1. Al2Ga3N2As3 (R3m, no. 160): DFT (r2SCAN) electronic density of states near the Fermi level (within about 0.2 eV) 0.068 states/eV per atom
2. NiTiSc(001) (Pnma, no. 62), 14.7 Å thick film: DFT-PBEsol electronic density of states near the Fermi level (within about 0.2 eV) 1.042 states/eV per atom
3. Al5Co2Rh2Ru(010) (Cm, no. 8), 8.2 Å thick film: DFT (r2SCAN) electronic density of states near the Fermi level (within about 0.2 eV) 0.539 states/eV per atom
4. ZnPtSr(010) (Pnma, no. 62), 6.7 Å thick film: r2SCAN+SOC electronic density of states near the Fermi level (within about 0.2 eV) 0.353 states/eV per atom
5. epsilon1-Cu3Ge (Pmmn), (100) surface, 8.3 Å film: DFT (r2SCAN) electronic density of states near the Fermi level (within about 0.2 eV) 0.258 states/eV per atom
6. Cd3Zr(111) (Pm-3m, no. 221), 15.0 Å thick film: DFT (LDA) electronic density of states near the Fermi level (within about 0.2 eV) 0.808 states/eV per atom
7. Co2MnTa(110) (Fm-3m, no. 225), 4.2 Å thick film: hybrid DFT (HSE06) electronic density of states near the Fermi level (within about 0.2 eV) 0.230 states/eV per atom, spin polarization around the Fermi energy 59.89 %, largest local spin magnetic moment μ_spin 4.173 Bohr magnetons
8. Mn3Ga2Al2, (100) film, about 8 Å thick (on the ordered crystal's own axes), with In for the outermost Al: vdW-DF-cx electronic density of states near the Fermi level (within about 0.2 eV) 0.705 states/eV per atom, spin polarization around the Fermi energy -4.69 %, largest local spin magnetic moment μ_spin 2.915 Bohr magnetons
9. Ni2Zr3Si4 (C2/m, no. 12): hybrid DFT (HSE06) electronic density of states near the Fermi level (within about 0.2 eV) 0.273 states/eV per atom
10. ZrTi4Mn (C2/m), (010) surface, 8.9 Å film: DFT (LDA) electronic density of states near the Fermi level (within about 0.2 eV) 1.414 states/eV per atom
11. Ag4Pd2Ba (I4/mmm, no. 139): hybrid DFT (HSE06) electronic density of states near the Fermi level (within about 0.2 eV) 0.238 states/eV per atom
12. Al3La3Si(010) (Imm2, no. 44), 4.4 Å thick film: DFT-PBEsol electronic density of states near the Fermi level (within about 0.2 eV) 0.883 states/eV per atom
13. B19 PtTi: MS0 electronic density of states near the Fermi level (within about 0.2 eV) 0.834 states/eV per atom, average band velocity magnitude at EF 3.739 10⁵ m/s
14. Cu2YLiP2(10-10) (P-3m1, no. 164), 10.2 Å thick film: DFT-PBEsol electronic density of states near the Fermi level (within about 0.2 eV) 0.144 states/eV per atom
15. Ag2Cu2In (R-3m), (10-11) surface, 7.5 Å film: DFT (LDA) (remark: doubtful) electronic density of states near the Fermi level (within about 0.2 eV) 0.343 states/eV per atom
16. GaRh3, (111) surface slab, ~13 Å thick, outermost Ga replaced by In: rev-vdW-DF2 electronic density of states near the Fermi level (within about 0.2 eV) 1.241 states/eV per atom